According to GGA-PBE, the (0001) hexagonal strontium chromium nitride Sr3CrN3 surface (space group P63/m) (7.9-Å-thick slab) (remark: doubtful) has a work function of 2.6 eV. According to GGA-PBEsol, the (10-10) trigonal intermetallic AuCuSn2 surface (space group P-3m1) (7.3-Å-thick slab) has an E_surf of 0.9 J/m². According to GGA-PBEsol, the Cd_In defect in cubic ordered InSb0.25As0.75 (space group P-43m) (6.25% Cd doping) has a unit-cell edge length a of 6.196 angstrom, an avg. dopant–NN distance (4 neighbors) of 2.664 angstrom and a ΔV_atom/V_atom of -0.309 %. According to SCAN, the (11-20) rhombohedral ordered Sc0.75Al0.25N surface (space group R-3m) (4.7-Å-thick slab) has an IP of 3.4 eV. According to GGA-PBE, the (101) surface of tetragonal InTe (space group I4/mcm) (5.5 Å film) has a conduction band minimum below the vacuum level of 4.3 eV. According to GGA-PBEsol, the (0001) rhombohedral diindium trioxide surface (12.3-Å-thick slab) has an E_surf of 1.3 J/m². According to GGA-PBE, Fe2Co2PtNi (space group P4/mmm) has a mean atomic volume of 12 Å³ per atom. At the GGA-PBE level, the (110) surface of HfTiSi4 (space group F222) (4.3 Å film) shows a mean NN distance of 2.472 angstrom, a separation of the film's two opposite outermost atomic planes of 3.090 angstrom and a shortest interatomic distance of 2.402 angstrom. According to rSCAN, a sheet of AlBN2 has an IP of 5.5 eV. According to GGA-PBEsol, the (110) surface of PdNiSi2 (space group Pmm2) (4.6 Å film) has a work function of 4.9 eV. According to HSEsol, the (010) monoclinic ordered NbAs0.5P0.5 surface (space group Pc) (14.3-Å-thick slab) (remark: doubtful: the step to a band edge, which was taken from another method's bands, may not hold here) has an IP of 4.1 eV. At the HSEsol level, the (010) monoclinic indium gallium arsenide In2GaAs3 surface (space group Cc) (19.0-Å-thick slab) shows a calculated bandgap energy of 1.1 eV. According to HSE06@PBE, a sheet of monoclinic ordered Na0.5Li0.5NbBr6 (space group Pc) (2 monolayers) has a calculated bandgap energy of 2.8 eV. At the WC level, the Ge_Al defect in hexagonal zirconium aluminum nitride Zr2AlN (space group P63/mmc) (25% Ge doping) shows an electronic density of states near the Fermi level (within about 0.4 eV) of 0.396 states/eV per atom. At the PBEsol+U level, the (100) surface of TiSiO4 (space group Cmmm) (9.4 Å film) shows an IP of 7.5 eV. According to PBE+D3(BJ), the F_i^× defect in monoclinic caustic soda (supercell size: 24 atoms, reference: pure elements) (remark: doubtful: it includes the strain energy of another functional's geometry) has a defect formation energy of -1.6 eV. At the MACE-MPA-0+D3(BJ) (machine-learned potential) level, orthorhombic lithium magnesium nitride shows a mean atomic volume of 10 Å³ per atom. At the r²SCAN level, Pt substituting for Pd in PdNiSi (space group P-62m) (16.7% Pt) shows an electronic density of states near the Fermi level (within about 0.4 eV) of 0.229 states/eV per atom. According to MACE-MPA-0 (machine-learned potential), the (010) surface of Ba2Sn (space group Pnma) (5.7 Å film) has an E_surf of 0.3 J/m². According to GGA-PBE, a sheet of Mo4Se3STe4 has an electron effective mass m* of 0.71 m_e. According to GGA-PBE, the (001) surface of ZnS2 (space group Pa-3) (12.0 Å film) has a conduction band minimum below the vacuum level of 3.8 eV. According to EAM (force field), the (11-20) hexagonal intermetallic AuAg surface (space group P-6m2) (7.2-Å-thick slab) has an E_surf of 1.1 J/m². At the GGA-PBE level, the (11-20) trigonal ordered In0.5Al0.5N surface (space group P3m1) (8.3-Å-thick slab) shows a conduction band minimum below the vacuum level of 4.4 eV. At the GGA-PBE level, rhombohedral ordered AlP0.75As0.25 (space group R3m) shows a transverse sound velocity vt of the polycrystalline aggregate of 4.120 km/s and an elastic-constant Debye temperature TD of 490.2 K. At the PBE+D3(BJ) level, monoclinic indium gallium aluminum nitride InGaAl4N6 (space group Cm) (remark: doubtful: it includes the strain energy of another functional's geometry) shows an E_mix (ref. GaAl2N3 and InAl2N3, both Cmc21) of 9.744 meV/atom. At the HSE06@PBE level, the (001) surface of anatase HfO2 (space group I41/amd) (10.5 Å film) shows a calculated bandgap energy of 5.5 eV. In the lab, HfO2 (phase not stated) shows a band gap of 6.0 eV (gate oxide). At the DFT-LDA level, a sheet of monoclinic Sb3GaSe4Te2 (space group Cm) (1 ML) (remark: doubtful) shows an IP of 5.0 eV. According to r²SCAN+D3(BJ), the Cl_Se defect in 1T-hafnium(IV) selenide (space group P-3m1) (1/18 substitution) has a substitution energy of -0.4 eV. According to DFT-LDA, the (0001) β-trisilicon tetranitride surface (space group P63/m) (7.2-Å-thick slab) has a conduction band minimum below the vacuum level of 4.2 eV. Experimentally, Si3N4 (amorphous) has an electron affinity of 2.1 eV. At the r²SCAN level, the (100) tetragonal lanthanum nickel silicide LaNi2Si2 surface (space group I4/mmm) (8.2-Å-thick slab) (remark: doubtful) shows an electronic density of states near the Fermi level (within about 0.2 eV) of 0.671 states/eV per atom. At the GGA-PBE level, a sheet of rhombohedral tantalum molybdenum oxide Ta2Mo2O11 (space group R-3m) (1 ML) shows an IP of 8.6 eV. According to SevenNet-l3i5 (machine-learned potential), tetragonal strontium hafnium tin oxide Sr2HfSnO6 (space group I4/m) has a mean atomic volume of 14 Å³ per atom.